Calculated properties

Crystal	Space group	System	Theory	Remark	Surface energy [J/m2]
HfBi	Cmcm	(010) surface	r2SCAN meta-GGA	-	0.62
TmMg₃Au₂	P-62m, #189	(10-11) surface	r2SCAN meta-GGA	-	1.09
Cu2CdSiSe2S2	C2	(100) surface	r2SCAN meta-GGA	-	0.33
AuPb	P6₃/mmc, #194	(21-30) surface	r2SCAN meta-GGA	-	0.57
Bi3AsTe3S3	Cm	(40-1) surface	r2SCAN+rVV10	-	0.33
NbRuB	Pmma, #51	(001) surface	r2SCAN meta-GGA	-	3.13
Cd3ZnS4	P-43m	(110) surface	r2SCAN meta-GGA	-	0.48
Ag₂HgGeO₄	Fmm2, #42	(111) surface	r2SCAN meta-GGA	-	0.50
HoRh₃Ge₇	R-3c, #167	(11-20) surface	r2SCAN+rVV10	-	1.45
Ca₃Fe₂Re₂O₁₂	P1, #1	(101) surface	r2SCAN meta-GGA	-	1.00
Mg₄HgS₅	Cmc2₁, #36	(310) surface	r2SCAN meta-GGA	-	0.54
RbMgBO₃	P2₁3, #198	(201) surface	r2SCAN meta-GGA	-	0.80
SrCd2O3	Cmcm	(001) surface	r2SCAN meta-GGA	-	0.52
Sc2Ge3	Immm	(011) surface	r2SCAN meta-GGA	-	0.85
LaAg₄Ga₂	Cmmm, #65	(130) surface	r2SCAN meta-GGA	-	1.03
Sc₅O₇	C2/m, #12	(001) surface	r2SCAN meta-GGA	-	1.29
Ba₈Bi₄O₃	C2, #5	(11-1) surface	r2SCAN+rVV10	may be polar	0.50
super-Cmcm InSb	-	(100) surface	r2SCAN+rVV10	-	0.50
CuIn3P2S2	P-4m2	(001) surface	r2SCAN+rVV10	-	0.42
InSbSe	Pnma	(001) surface	r2SCAN meta-GGA	-	0.33
Hg₃AsF₆	P-31m, #162	(10-11) surface	r2SCAN+rVV10	-	0.36
Ba₃Ag₃Zn	Cmcm, #63	(010) surface	r2SCAN meta-GGA	-	0.45
AlCl₃	C2/m, #12	(31-2) surface	r2SCAN+rVV10	-	0.12
LiBaB₃S₆	Cc, #9	(001) surface	r2SCAN+rVV10	-	0.30